First-principles data

revTPSS gives the Al_La^0 defect in MgLaCoAl2 in P4/mmm, No. 123 (30-atom cell) a density of electronic states g(E) within roughly 0.4 eV on either side of the Fermi level of 0.513 states/eV per atom.
r2SCAN gives the Mn_Ir defect in TaMoIr2 in P4/mmm, No. 123 (1 in 16) a density of electronic states g(E) within roughly 0.4 eV on either side of the Fermi level of 0.705 states/eV per atom, a degree of spin polarisation around E_F of -3.30 %, a net spin magnetization integrated over the cell of 2.865 μ_B and a largest local spin magnetic moment μ_spin of 3.468 μ_B.
r2SCAN+rVV10 gives Hg substituting for Au (site 1 of 2) in Mg4Pd5Au4 in C2/m (25% Hg) a density of electronic states g(E) within roughly 0.4 eV on either side of the Fermi level of 0.316 states/eV per atom.
BEEF-vdW gives L12 Ni3Sn in Pm-3m a density of electronic states g(E) within roughly 0.4 eV on either side of the Fermi level of 0.943 states/eV per atom.
HSE06 predicts that the C_i^0 defect in NbWCo6 in P-6m2, No. 187 (24-atom cell) has a density of electronic states g(E) within roughly 0.4 eV on either side of the Fermi level of 0.285 states/eV per atom, a degree of spin polarisation around E_F of 24.57 %, a net spin magnetization integrated over the cell of 13.86 μ_B and a largest local spin magnetic moment μ_spin of 1.343 μ_B.
mBEEF predicts that Ag2Rh2Pt5 in Imm2, No. 44 has a density of electronic states g(E) within roughly 0.4 eV on either side of the Fermi level of 1.316 states/eV per atom and an energy of mixing ΔE_mix (reference states: Rh4Pt5 and Ag4Pt5, both in space group I4/mmm) of 89.27 meV per atom.
PBEsol predicts that the Ga_As defect (site 2 of 2) in Sc8As3Se4 in C2/m, No. 12 (1 in 6) has a density of electronic states g(E) within roughly 0.4 eV on either side of the Fermi level of 0.462 states/eV per atom.
r2SCAN gives the Te_i^0 defect in KTlTe5 in Cm, No. 8 (28-atom cell) (remark: doubtful) a density of electronic states g(E) within roughly 0.4 eV on either side of the Fermi level of 0.223 states/eV per atom.
HSE06 gives the B_i^0 defect in Ti5Se8 in C2/m, No. 12 (26-atom cell) a density of electronic states g(E) within roughly 0.4 eV on either side of the Fermi level of 0.371 states/eV per atom.
r2SCAN+SOC gives the In_Sn defect (next to 1 Bi and 5 Sb) in Sn5BiSb4 in Fmmm, No. 69 (1 in 15) a density of electronic states g(E) within roughly 0.4 eV on either side of the Fermi level of 0.489 states/eV per atom.
SOGGA11 gives the Zn_Ga defect (4-fold site) in Y2PdGa2 in C2/m, No. 12 (25% Zn) a density of electronic states g(E) within roughly 0.4 eV on either side of the Fermi level of 0.695 states/eV per atom.
PBEsol predicts that the Fe_Cu defect (next to 6 Ag and 6 Cu) in Ag2Cu3 in P42/m, No. 84 (1 in 18) has a density of electronic states g(E) within roughly 0.4 eV on either side of the Fermi level of 0.371 states/eV per atom, a degree of spin polarisation around E_F of -23.28 %, a net spin magnetization integrated over the cell of 2.756 μ_B and a largest local spin magnetic moment μ_spin of 2.872 μ_B.
HISS predicts that Sr2Cu4GaSn3 in P-4m2, No. 115 has a density of electronic states g(E) within roughly 0.4 eV on either side of the Fermi level of 0.352 states/eV per atom.
r2SCAN predicts that the W_Ag defect (site 1 of 2) in 4H hexagonal Ag (1 in 36) (remark: doubtful) has a density of electronic states g(E) within roughly 0.4 eV on either side of the Fermi level of 0.333 states/eV per atom.
r2SCAN+rVV10 gives the Fe_Al defect in YIrAl4Si2 in P4/mmm, No. 123 (1 in 16) a density of electronic states g(E) within roughly 0.4 eV on either side of the Fermi level of 0.265 states/eV per atom, a degree of spin polarisation around E_F of -1.45 %, a net spin magnetization integrated over the cell of 2.372 μ_B and a largest local spin magnetic moment μ_spin of 2.632 μ_B.
r2SCAN gives Ba2VS4 in P21/m, No. 11 a density of electronic states g(E) within roughly 0.4 eV on either side of the Fermi level of 0.263 states/eV per atom, a degree of spin polarisation around E_F of 99.22 % and a largest local spin magnetic moment μ_spin of 0.908 μ_B.